1. SiC (space group No. 186), N substituting for Si at the Si core of an intrinsic (vacancy-type) Frank partial, polytype 4H, Burgers vector b = 1/4[0001], line sense ⟨11-20⟩, fault lying in (0001), best core structure located, defects 12.3 Å apart along the core: r2SCAN nearest-neighbor distance of N at the dislocation core, charge state +1 1.72 angstrom, Loewdin partial charge of the nitrogen atom at the dislocation core, for overall defect charge +1 -0.96 e, lowest-energy site to core center distance (q = +1) 1.8 angstrom, excess Voronoi volume of its most stable site in the clean dislocation core, for charge state +1 11.2 %